Cd2GeSe4 (space group I-4) by r²SCAN+rVV10 → V/N 26.4 Å³/atom